Computed values

With DFT (PBEsol), we obtain for Mo Σ7 (321)[$\bar{1}$11] symmetric tilt GB (bcc) containing N (one solute per 0.93 nm² of boundary area) (remark: the same calculation in r2SCAN missed its lab check) a min E$_{seg}$ vs. interstitial solute in bulk Mo (E$_{seg}$ < 0: segregation favored) of -1.71 eV.